Task: estimate the r²SCAN result for Ge incorporated on the P sublattice in a sheet of CaPS3 (on 1 of 6 sublattice sites).
Answer: net μ_spin per cell 1 μ_B

Task: estimate the PBEsol result for Sc incorporated on the Hf sublattice in tetragonal HfGeO4 [No. 125] (on 1 of 8 sublattice sites).
Answer: net μ_spin per cell 0.996 μ_B and highest spin moment of any atom 0.040 μ_B